Simulation summary

When Ga4PAsSb2 (space group Cm) is calculated with DFT-PBEsol (remark: without LO-TO splitting), the ω_max(Γ) is 341 cm^-1. We ran DFT-PBEsol on CdSnP2 (space group R3m) (remark: without LO-TO splitting) and found that its ω_max(Γ) is 325 cm^-1. When NbSi3C4 (space group P3m1) is calculated with MACE-MPA-0 (machine-learned potential) (remark: without LO-TO splitting), the ω_max(Γ) is 787 cm^-1. We ran PET-MAD-S 1.6 (machine-learned potential) on YSc2InN4 (space group I4/mmm) (remark: without LO-TO splitting) and found that its ω_max(Γ) is 530 cm^-1. When HfTa2NbC4 (space group C2/m) is calculated with PET-OMat-S (machine-learned potential) (remark: without LO-TO splitting), the ω_max(Γ) is 680 cm^-1. When SnGeSSe (space group R3m) is calculated with PET-OMAD-S (machine-learned potential) (remark: without LO-TO splitting), the ω_max(Γ) is 219 cm^-1. When Sb4Te5Se (space group Cm) is calculated with SevenNet-0 (machine-learned potential) (remark: without LO-TO splitting), the ω_max(Γ) is 158 cm^-1. When GeBi2S2Te2 (space group R3m) is calculated with DFT (LDA) (remark: without LO-TO splitting), the ω_max(Γ) is 241 cm^-1. We ran DFT-PBEsol on TaNbCP (space group P-6m2) (remark: without LO-TO splitting) and found that its ω_max(Γ) is 563 cm^-1. We ran PET-MAD-S 1.6+D3(BJ) (machine-learned potential) on NbVO5 (space group Pmn21) (remark: without LO-TO splitting) and found that its ω_max(Γ) is 997 cm^-1. We ran MEAM (force field) on FeCoNi (space group C2/m) (remark: without LO-TO splitting) and found that its ω_max(Γ) is 290 cm^-1. We ran PET-OMat-S (machine-learned potential) on VMoNi4 (space group C2/m) (remark: without LO-TO splitting) and found that its ω_max(Γ) is 270 cm^-1.